SrAl2Si2 (P-3m1), at 6 GPa / LAK / near-Fermi-level density of states (DOS, window half-width ≈ 0.2 eV): 0.055 states/eV per atom
NdLa (No. 166), biaxially strained by -1.5% in the (0001) plane / PBEsol / near-Fermi-level density of states (DOS, window half-width ≈ 0.2 eV): 7.562 states/eV per atom / average electron speed at the Fermi level: 0.717 10⁵ m/s / spin polarization near the Fermi level: 82.92 % / largest atomic spin magnetic moment: 3.512 Bohr magnetons
Ag5CuSn2 (No. 6), biaxially strained by +0.8% in the (001) plane / PBE / computed band gap E_g: 0.0 eV
BaCl2 (barium dichloride) (No. 189), -3% strain applied along the [0001] axis / PBEsol (remark: without LO-TO splitting) / highest-frequency Γ mode without LO–TO splitting: 220 cm^-1